## ZrNb2VN4 (Pmm2)
DFT (PBEsol) results
formation energy: -1.36 eV per atom

## orthorhombic HfCuKS3 (Cmcm), neutral Cu vacancy (V_Cu), 36-atom simulation cell
HSE06 hybrid DFT results
remark: doubtful
total magnetization of the cell: 0.500 μB
largest single-site spin moment (m_max): 0.054 μB

## YbGd2In3 (P-3m1)
DFT (PBEsol) results
magnetization M: 2.40 μB/atom

## monoclinic SnHgAg2SSe3 (Cm), substitutional In impurity at the Hg site (In_Hg), on 1 of 4 sublattice sites
r2SCAN meta-GGA results
cell parameter a: 8.337 angstrom
cell parameter along the b axis: 8.601 angstrom
lattice constant c: 7.390 angstrom
average of the 4 shortest interatomic distances from the doping site: 2.613 angstrom
relative change in volume per atom: 0.613 %